Calculated properties

Task: estimate the AM05 result for LaZn (space group Imma).
Answer: density of states within about 0.2 eV of the Fermi energy 0.831 states/eV per atom and Fermi-surface average of v_F 3.964 10⁵ m/s

Q: What does DFT (LDA) give for TiLiTe₂ (space group P-3m1) (on the lattice of LiScTe2)?
A: The density of states within about 0.2 eV of the Fermi energy is 0.652 states/eV per atom, the Fermi-surface average of v_F is 2.017 10⁵ m/s, the spin polarization around the Fermi energy is 30.29 % and the max. atomic spin moment m_s is 0.631 Bohr magnetons.